Calculated properties

orthorhombic PbH₃Cl [Cmc2₁, orthorhombic], at 1 GPa | r²SCAN+D3(BJ) | mean electron effective mass: 0.38 m_e
triclinic ordered Sn₁.₅Ge₁.₅Cl₈ [P1, triclinic], +4.5% uniaxial strain along [100], other dimensions held | r²SCAN+rVV10 | mean electron effective mass: 1.44 m_e
cubic Cs₃YF₆ [Fm3̄m, cubic] | r2SCAN meta-GGA | mean electron effective mass: 0.48 m_e
tetragonal Ba₂Al₂O₅ [P4/mmm, tetragonal], at 20 GPa | WC | mean electron effective mass: 0.60 m_e
InAl6Sb7 [R3] | HSEsol (remark: doubtful) | mean electron effective mass: 0.29 m_e
trigonal ZrMo₂O₈ [P3̄m1, trigonal], +2% uniaxial strain along [11-20] | TM (remark: doubtful: the cells may differ in a second way, such as a distortion that only some of them made, so their differences needn't come from the stated change) | mean electron effective mass: 1.00 m_e
triclinic C₄H₅N₃O₅ [P1̄, triclinic], -3.6% biaxial strain in the (001) plane | r²SCAN+D4 (remark: doubtful) | mean electron effective mass: 5.35 m_e
orthorhombic Ag₂SbGaSe₄ [Aem2, orthorhombic] | r2SCAN meta-GGA (remark: doubtful) | mean electron effective mass: 0.60 m_e